Computed values

zinc blende Al0.67Sc0.33N with Y on 4.17% of the cation sites, stress-free, one quasi-random Al30Sc16Y2N48 cell | r²SCAN+rVV10 (remark: not checked against measurements) | energy relative to the wurtzite phase: 123.7 meV per formula unit
(Mg, O)-codoped zb-Al₀.₇₅Sc₀.₂₅N (Mg on 4.17% of cation sites, O on 4.17% of anion sites), cell and ions relaxed to zero stress, single Al₃₄Sc₁₂Mg₂N₄₆O₂ SQS cell | HSE06 on r²SCAN+rVV10 geometries (remark: not checked against measurements) | energy relative to the wurtzite phase: 108.5 meV per formula unit
zb-GaN with 18.8% of the cations replaced by Zn and 6.25% of the N sites left vacant for charge compensation, cell and ions relaxed to zero stress, single Ga₃₉Zn₉N₄₅ SQS cell | GGA-PBEsol (remark: not checked against measurements) | energy relative to the wurtzite phase: 27.8 meV per formula unit
layered hexagonal GaN alloyed with Dy (33.3% of the cation sublattice), flat layers imposed, cell and ions relaxed to zero stress, single Ga₃₂Dy₁₆N₄₈ SQS cell | GGA-PBEsol (remark: not checked against measurements) | energy relative to the wurtzite phase: 238.6 meV per formula unit
(Li, In) co-doped layered hexagonal ZnO with 8.33% Li and 8.33% In on the cation sites, layers held flat, cell and ions relaxed to zero stress, single Zn₄₀Li₄In₄O₄₈ SQS cell | r2SCAN meta-GGA (remark: not checked against measurements) | energy relative to the wurtzite phase: 72.7 meV per formula unit
B1-phase GaN with Zn occupying 8.33% and Ti occupying 8.33% of cation sites, cell and ions relaxed to zero stress, single Ga₄₀Zn₄Ti₄N₄₈ SQS cell | DFT-LDA (remark: the same calculation in r2SCAN+rVV10 missed its lab check) | energy relative to the wurtzite phase: 700.7 meV per formula unit
zinc blende Al0.67Sc0.33N with Ca on 2.08% of the cation sites and O on 2.08% of the anion sites, stress-free, one quasi-random Al31Sc16CaN47O cell | HSE06 on r²SCAN+rVV10 geometries (remark: not checked against measurements) | energy relative to the wurtzite phase: 118.1 meV per formula unit
(Zn, Si) co-doped layered hexagonal AlN with 12.5% Zn and 12.5% Si on the cation sites, layers held flat, cell and ions relaxed to zero stress, single Al₃₆Zn₆Si₆N₄₈ SQS cell | GGA-PBEsol (remark: not checked against measurements) | energy relative to the wurtzite phase: 249.8 meV per formula unit
(Mg, O)-codoped zb-Al₀.₆₇Sc₀.₃₃N (Mg on 2.08% of cation sites, O on 2.08% of anion sites), cell and ions relaxed to zero stress, single Al₃₁Sc₁₆MgN₄₇O SQS cell | HSE06 on r²SCAN+rVV10 geometries (remark: not checked against measurements) | energy relative to the wurtzite phase: 111.3 meV per formula unit
zinc-blende-type GaN alloyed with Sc at a cation fraction of 41.7%, cell and ions relaxed to zero stress, single Ga₂₈Sc₂₀N₄₈ SQS cell | r²SCAN+rVV10 (remark: not checked against measurements) | energy relative to the wurtzite phase: 73.0 meV per formula unit
B1-phase AlN with Zn occupying 4.17% and Si occupying 4.17% of cation sites, cell and ions relaxed to zero stress, single Al₄₄Zn₂Si₂N₄₈ SQS cell | r2SCAN meta-GGA (remark: the same calculation in r2SCAN+rVV10 missed its lab check) | energy relative to the wurtzite phase: 403.5 meV per formula unit
In-doped rocksalt AlN with 25% of the cation sites substituted, cell and ions relaxed to zero stress, single Al₃₆In₁₂N₄₈ SQS cell | r²SCAN+rVV10 (remark: this method missed its lab check) | energy relative to the wurtzite phase: 417.4 meV per formula unit